{"formula": "Fe2Sr2OSe2F2", "sg": "I4/mmm", "xc": "r²SCAN", "lowest Γ-point phonon frequency excluding acoustic modes (imaginary reported as negative) [cm-1]": 72.46}
{"formula": "TaNi3", "sg": "Pmmn", "xc": "HSE", "lowest Γ-point phonon frequency excluding acoustic modes (imaginary reported as negative) [cm-1]": 106.9}
{"formula": "Al2Co3Nb", "sg": "P4/mmm", "case": "at 10 GPa", "xc": "SevenNet-0 (machine-learned potential)", "lowest Γ-point phonon frequency excluding acoustic modes (imaginary reported as negative) [cm-1]": 92.66}
{"formula": "HfZrSe2Te2", "sg": "P2/m", "case": "in the ZrTiSe2Te2 lattice", "xc": "r2SCAN+D3(BJ)", "lowest Γ-point phonon frequency excluding acoustic modes (imaginary reported as negative) [cm-1]": 54.45}